compound	space group	system	theory	remark	result
amorphous In-Ga-Zn oxide (In:Ga:Zn = 1:3:2)	-	Ga atom (with a share of the trapped electrons; neighbours O at 1.87, 1.92 and 1.93 Å; nearest metal Ga at 2.50 Å; 1.6 Å from the defect) at an O vacancy with one H 2.2 Å away (charge -1; as H on metal; the missing O was bonded to 3 Ga; the metals nearest to the vacant site are Ga at 1.6 Å, Ga at 1.6 Å, Ga at 2.5 Å, Ga at 3.2 Å and Ga at 3.3 Å)	HSE06 on r²SCAN geometries	such values missed their lab check; a learned potential made the glass; metals trap two of the electrons, and in HSE06 such forms are almost never as stable as charge +1	⁷¹Ga quadrupole coupling constant (C_Q) -22.5 MHz; η (EFG) 0.61
rutile germanium oxide	-	Hg substituting for Ge (Hg_Ge), charge -1, spin 1/2, about D2h symmetry, nucleus: O with 2 Ge at 1.83 to 1.85 Å and 1 Hg at 2.09 Å, 2.09 Å from the atom with the most spin, mean of 4 alike	PBEsol on HSE06 geometries	-	isotropic hyperfine parameter a for ¹⁷O -46.3 MHz; electron–nuclear dipolar coupling constant T for ¹⁷O (A∥ = A_iso + 2T) -25.4 MHz; ¹⁷O quadrupole coupling constant 8.42 MHz; ∫(ρ↑ − ρ↓) dV over the atom's Voronoi cell 0.152 electrons
alpha-gallium(III) nitride	-	Zn-Fe pair (Zn_Ga–Fe_Ga), charge 0, spin 2, about C1 symmetry, nucleus: Ga with 4 N at 1.94 to 1.97 Å, 3.2 Å from the atom with the most spin	DFT-HSE06	the isotropic part lacks core polarization	⁶⁹Ga isotropic hyperfine coupling 23.8 MHz; Ga-69 dipolar hyperfine constant A_dip (A∥ = A_iso + 2A_dip) 1.82 MHz
zinc-blende GaAs	F-43m	B on Ga's site next to a vacancy of Ga, charge 0, spin 3/2, about Cs symmetry, nucleus: Ga with 4 As at 2.44 to 2.49 Å, 2.49 Å from the atom with the most spin, mean of 2 alike	PBEsol on HSE06 geometries	the ground state is unsure; not a gapped ground state in this method; the isotropic part lacks core polarization	⁶⁹Ga isotropic hyperfine coupling -8.42 MHz; Ga-69 dipolar hyperfine constant A_dip (A∥ = A_iso + 2A_dip) 1.48 MHz
tetragonal copper dialuminide (CuAl2)	No. 140	free-standing 4.8 nm thick (110) film, 45 atomic planes thick, aluminum outermost on each side, initially 1.35 Å from the aluminum plane beneath, conduction along [1-1-1] at 300 K	RPBE on rescaled r²SCAN geometries	not checked against measurements	G_ball/W (ΔE_F = -0.2 eV) 50.0 G₀/nm; G_ball/W (ΔE_F = -0.1 eV) 49.3 G₀/nm; G_ball/W (ΔE_F = +0.1 eV) 48.8 G₀/nm; G_ball/W (ΔE_F = +0.2 eV) 47.7 G₀/nm
bare Pt(111)	-	ordered monolayer of the sulfonic acid C18H38O3S (R-SO3H → RSO3* + ½ H2, R = octadecyl), 5 molecules per nm², 1 per cell	r²SCAN+rVV10 on rev-vdW-DF2 geometries	not checked against measurements; includes a rearrangement of the surface	average reaction energy per adsorbate (uncoated surface and gas as reference, negative = favourable) -2.10 eV
monoclinic-phase (001) HfO2 on top of a-SiO2	-	O atom (bonded to 1 Al at 1.81 Å and 2 Hf at 2.16 to 2.33 Å; bonded to the added Al; 1.9 Å into the monoclinic HfO2 from the interface) at an O vacancy with 2 Al in place of 2 Hf beside it (charge 0; 1.3 Å into the monoclinic HfO2 from the interface) in a stack	HSE06 ΔSCF	atoms' shifts narrowly missed their lab check; one small model of the interface	ΔBE (O 1s, same atom, with defect minus without) -0.08 eV
amorphous In-Zn oxide (In:Zn = 1:5)	-	O atom (bonded to 4 Zn at 1.86 to 2.03 Å), defect-free, quenched sample 4	r²SCAN with semicore states	such values missed their lab check; a learned potential made the glass	¹⁷O quadrupole coupling C_Q (eQV_zz/h) -2.71 MHz